Computed values

RPBE ΔSCF on r2SCAN+rVV10 geometries predicts that a surface Si atom (bonded to 4 Ni and Si, and to O of the adsorbate; level with the adsorbate-free surface's top heavy atom) beside reacted MoOCl4 (split into Cl3MoO (on Ni and Si) and Cl (on Si)) on NiSi(010) (clean surface, Pnma indexing, b = shortest axis) (coverage 0.89 per nm²) (remark: its lab check passed, but had no case like this; the thin slab distorts; the surface is metastable, as it has a lower form; other products may be lower) has a core-level Si 2p3/2 binding energy (from the Fermi level, calibrated to one measured line) of 99.89 eV and a core-level Si 2p3/2 binding-energy shift (relative to the substrate's own line) of 0.21 eV.

RPBE ΔSCF on r2SCAN+rVV10 geometries predicts that a surface Si atom (bonded to 3 Co and 3 Si, and to O of the adsorbate; 0.1 Å below the adsorbate-free surface's top heavy atom) beside intact adsorbed Mo(CO)6 on bare CoSi2(111), ending in a Si-Co-Si trilayer (coverage 0.91 per nm²) (remark: its lab check passed, but had no case like this; at best metastable, as a reacted form is lower) has a core-level Si 2p3/2 binding energy (from the Fermi level, calibrated to one measured line) of 99.96 eV and a core-level Si 2p3/2 binding-energy shift (relative to the substrate's own line) of 0.47 eV.

r2SCAN ΔSCF on r2SCAN+rVV10 geometries gives a Si atom (in C8H11O2Si; bonded to 2 O and C, and to O of the surface) of reacted SiPh(OMe)3 (split into C8H11O2Si (on O) and CH3O (on Si)) on dried a-SiO2 slab with a free OH coverage of 1.4 nm⁻² and strained Si exposed at the surface (coverage 0.69 per nm²) (remark: its lab check passed, but had no case like this; one small patch, and a learned potential made the glass; the surface is metastable, as it has a lower form; other products may be lower) a core-level Si 2p3/2 binding energy (from the vacuum level of the adsorbate-free surface, calibrated to one measured line) of 106.75 eV, a core-level Si 2p3/2 binding-energy shift (relative to the substrate's own line) of -2.06 eV, an initial-state part of the Si 2p3/2 shift (relative to the substrate's own line) of -2.02 eV and a final-state (screening) part of the Si 2p3/2 shift (relative to the substrate's own line) of -0.04 eV.

r2SCAN ΔSCF on r2SCAN+rVV10 geometries gives a surface Si atom (bonded to 3 Si, and to N of the adsorbate; 0.4 Å below the adsorbate-free surface's top heavy atom; one of 2 alike) beside intact adsorbed Ti(NMe2)4 on p(2×2) asymmetric-dimer reconstruction of clean Si(100) (coverage 0.85 per nm²) (remark: its lab check passed, but had no case like this; partly dissociated, with a bond stretched by over 18%) a core-level Si 2p3/2 binding energy (from the vacuum level of the adsorbate-free surface, calibrated to one measured line) of 104.69 eV, a core-level Si 2p3/2 binding-energy shift (relative to the substrate's own line) of 0.45 eV, an initial-state part of the Si 2p3/2 shift (relative to the substrate's own line) of 0.32 eV and a final-state (screening) part of the Si 2p3/2 shift (relative to the substrate's own line) of 0.13 eV.

HSE06 ΔSCF on r2SCAN+rVV10 geometries predicts that a surface Si atom (bonded to 3 N, and to N of the adsorbate; 1.4 Å below the adsorbate-free surface's top heavy atom) beside reacted NH (turned into H3N2 (with NH2 from the slab, on Si)) on β-Si3N4(0001) with 6.0 NH2 and 6.0 NH per nm² (coverage 0.67 per nm²) (remark: its lab check passed, but had no case like this; other products may be lower) has a core-level Si 2p3/2 binding energy (from the vacuum level of the adsorbate-free surface, calibrated to one measured line) of 104.73 eV and a core-level Si 2p3/2 binding-energy shift (relative to the substrate's own line) of 0.05 eV.

HSE06 ΔSCF on r2SCAN+rVV10 geometries predicts that a Si atom (bonded to 3 H and N; one of 2 alike) of intact adsorbed trisilylamine on am-InGaZnO4 with a surface OH concentration of 6.9 per nm² (coverage 0.86 per nm²) (remark: its lab check passed, but had no case like this; one small patch, and a learned potential made the glass; the surface is metastable, as it has a lower form; at best metastable, as a reacted form is lower) has a core-level Si 2p3/2 binding energy (from the vacuum level of the adsorbate-free surface, calibrated to one measured line) of 105.92 eV.

PBEsol ΔSCF on r2SCAN+rVV10 geometries gives a Si atom (bonded to 4 Cl, and to O of the surface) of intact adsorbed SiCl4 on amorphous Al2O3 with 7.2 OH per nm² (coverage 0.90 per nm²) (remark: its lab check passed, but had no case like this; one small patch, and a learned potential made the glass; the surface is metastable, as it has a lower form; a bond of the surface opens) a core-level Si 2p3/2 binding energy (from the vacuum level of the adsorbate-free surface, calibrated to one measured line) of 108.37 eV.

RPBE ΔSCF on r2SCAN+rVV10 geometries gives a Si atom (bonded to 3 H and N; Si-N 1.78 Å) of intact adsorbed trisilylamine on Ru(0001)-p(2×2)-O (θ = 1/4, hcp sites) (coverage 0.99 per nm²) (remark: its lab check passed, but had no case like this; at best metastable, as a reacted form is lower) a core-level Si 2p3/2 binding energy (from the Fermi level, calibrated to one measured line) of 101.08 eV.

r2SCAN ΔSCF on r2SCAN+rVV10 geometries predicts that a Si atom (bonded to H and 3 N) of intact adsorbed SiH(NMe2)3 on hydroxylated monoclinic HfO2(-111), with 2.3 terminal OH and 2.3 bridging OH per nm² (coverage 0.76 per nm²) (remark: its lab check passed, but had no case like this) has a core-level Si 2p3/2 binding energy (from the vacuum level of the adsorbate-free surface, calibrated to one measured line) of 106.53 eV.

PBEsol ΔSCF on r2SCAN+rVV10 geometries predicts that a surface Si atom (bonded to 3 Ti, and to C and Co of the adsorbate; 0.2 Å above the adsorbate-free surface's top heavy atom) beside reacted CoCp(CO)2 (split into C5H5Co (on Si and Ti), CO (on Ti) and CO (on Si and Ti)) on bare (001) surface of C54-TiSi2 (coverage 0.64 per nm²) (remark: its lab check passed, but had no case like this; the thin slab distorts; the surface is metastable, as it has a lower form; other products may be lower) has a core-level Si 2p3/2 binding energy (from the Fermi level, calibrated to one measured line) of 99.37 eV and a core-level Si 2p3/2 binding-energy shift (relative to the substrate's own line) of 0.21 eV.

r2SCAN ΔSCF on r2SCAN+rVV10 geometries gives a Si atom (bonded to 3 H and N, and to O of the surface) of intact adsorbed trisilylamine on bare MgO (100) substrate (coverage 0.71 per nm²) (remark: its lab check passed, but had no case like this; at best metastable, as a reacted form is lower) a core-level Si 2p3/2 binding energy (from the vacuum level of the adsorbate-free surface, calibrated to one measured line) of 105.58 eV.